La2Ir3Ge5 in Ibam, (021) surface, ending in La2Ir3Ge5 over La2Ir3Ge5 by r2SCAN -> specific surface energy 1.28 J/m²
BaMoF6 in P-1, (01-1) surface, ending in F over F, F and BaMo by r2SCAN+U -> specific surface energy 0.25 J/m²
tetragonal W3P(1 1 0) surface in I-42m, terminated by W over 2 W by r2SCAN -> specific surface energy 1.76 J/m²
orthorhombic SrMg2NiF8(1 1 0) surface in Cmmm, terminated by half a plane of Mg over F by r2SCAN+U -> specific surface energy 0.56 J/m²